Calculated properties

| Crystal | Symmetry | System | Method | Remark | Work function Φ [eV] |
|---|---|---|---|---|---|
| V2ZnN | #166 | (11-20) facet, 7.1 Å thin film | SG4 | - | 3.66 |
| V5Cr | #194 | (10-10) facet, 8.5 Å thin film | HSE | - | 4.12 |
| SiBiTe3 | - | neutral Te_Bi in a sheet, 30 atoms/cell | r²SCAN | - | 4.22 |
| NbPt2 | #71 | (100) facet, 5.6 Å thin film | r²SCAN | - | 4.70 |
| BaInP | - | (100) film, roughly 8 angstroms thick, using the ordered phase's crystallographic axes | BEEF-vdW | - | 3.52 |
| V3Fe2 | P4/mmm | (110) surface, 4.1 Å film | r²SCAN | doubtful | 4.50 |
| Hf2ZrIrAu2Al3 | #38 | (010) facet, 17.5 Å thin film | TM | - | 3.72 |
| TaNi2Al3 | #123 | (110) facet, 6.1 Å thin film | HISS+SOC | - | 4.64 |